Compound, Space group, Functional, High-frequency edge of the phonon DOS [cm-1], Phonon band centre [cm-1], ΘD from the first moment of the phonon DOS [K], Largest gap in the phonon spectrum [cm-1], E_ZPE [meV atom⁻¹], cV(298 K) [J g⁻¹ K⁻¹]
CaZr(SO4)3, R3c, r²SCAN, 1355, 502, 963, 276, 93.4, 0.652